Calculated properties

ScPdPtGa [F-43m, #216]; DFT (r2SCAN); E_form: -1.0 eV per atom
Fe8Sn [I4/mmm, #139]; DFT (r2SCAN); free-carrier plasma frequency: 5.25 eV; Fermi velocity v_F (rms): 4.42 ×10⁵ m/s; electrical resistivity times electron MFP: 10.8 ×10⁻¹⁶ Ω m²; ω_p,min: 5.13 eV; max. plasma freq.: 5.50 eV; resistivity–mean free path product along the best axis: 9.32 ×10⁻¹⁶ Ω m²
Mg2CoIrP2 [Ibam]; DFT (r2SCAN); 3d-projected local density of states at the Fermi level per eV per cobalt atom: 0.56; 5d-projected local density of states at the Fermi level per eV per iridium atom: 0.38; 3p-projected local density of states at the Fermi level per eV per phosphorus atom: 0.31
Tl3Mg2F7 [I4/mmm, #139]; DFT (r2SCAN); closest Mg–F contact distance: 1.97 Å; closest Tl–F contact distance: 2.85 Å
K3TlAc2O6 [C2/m, #12]; DFT (r2SCAN); Ac 6d orbital occupancy per atom: 1.1; centroid of the occupied Ac 6d PDOS (E_VBM = 0): -1.65 eV; Ac 5f orbital occupancy per atom: 0.5; centroid of the occupied Ac 5f PDOS (E_VBM = 0): -1.24 eV; O 2p orbital occupancy per atom: 4.9; centroid of the occupied O 2p PDOS (E_VBM = 0): -1.04 eV
La3Pt2Ga3 [Cmcm, #63]; DFT (r2SCAN); mean Bader atomic volume of lanthanum: 23.4 Å3; mean Bader atomic volume of platinum: 28.2 Å3; mean Bader atomic volume of gallium: 22.9 Å3
Ba4NiOs2O12 [R-3m, #166]; r2SCAN+U; closest Os–O contact distance: 1.84 Å; closest Ni–O contact distance: 2.10 Å; closest Ba–O contact distance: 2.81 Å
Mg3RhSn2 [Immm, #71]; DFT (r2SCAN); volume per atom: 21 Å3/atom